Calculated properties

Task: estimate the TPSS result for Hf2TaWC4 [Cmmm] (remark: doubtful: it includes the strain energy of another functional's geometry).
Answer: ΔEf -0.72 eV/atom

Q: What does mBEEF give for Al2CO [I-42d] (remark: doubtful: it includes the strain energy of another functional's geometry)?
A: The ΔEf is -1.47 eV/atom.

Task: estimate the PET-OMat-S (machine-learned potential) result for Pb5 S6 Sr1 [No. 12].
Answer: ΔEf -0.82 eV/atom

Task: estimate the SevenNet-0+D3(BJ) (machine-learned potential) result for Pb2GeSiO8 [C2/m].
Answer: ΔEf -1.44 eV/atom

Task: estimate the OFR2 result for Ge1 Se4 Si3 Ti4 [No. 121].
Answer: ΔEf -0.90 eV/atom

Q: What does MACE-MPA-0+D3(BJ) (machine-learned potential) give for Cl6 Lu1 Sb1 [No. 5]?
A: The ΔEf is -1.79 eV/atom.

Q: What does r2SCAN give for Sc3RhZn2 [P4/mmm]?
A: The ΔEf is -0.64 eV/atom.

Task: estimate the PBEsol result for Rh1 Ti2 W1 [No. 123].
Answer: ΔEf -0.47 eV/atom

Task: estimate the PBEsol result for Ir1 Mn1 Rh1 W1 [No. 119] (remark: not the ground state).
Answer: ΔEf -0.21 eV/atom

Q: What does LDA give for Al2 Ga1 N4 Sc1 [No. 6] (remark: doubtful: it includes the strain energy of another functional's geometry)?
A: The ΔEf is -1.46 eV/atom.

Task: estimate the PET-OMat-S (machine-learned potential) result for Ga1 Ge1 Mn2 [No. 225].
Answer: ΔEf 0.01 eV/atom

Task: estimate the LDA result for C2 Hf2 N1 Nb1 [No. 107] (remark: doubtful: it includes the strain energy of another functional's geometry).
Answer: ΔEf -1.41 eV/atom

Task: estimate the LDA result for La2 O5 Te2 Zr2 [No. 139] (remark: doubtful: it includes the strain energy of another functional's geometry).
Answer: ΔEf -3.13 eV/atom

Task: estimate the HSE06 result for Y2Se3 [R-3c].
Answer: ΔEf -2.14 eV/atom

Task: estimate the PET-OMat-S (machine-learned potential) result for B1 Ir1 Mg1 Ni2 [No. 123].
Answer: ΔEf -0.33 eV/atom

Task: estimate the r2SCAN+SOC result for W3TiCN3 [P4mm] (remark: doubtful: it includes the strain energy of another functional's geometry).
Answer: ΔEf -0.41 eV/atom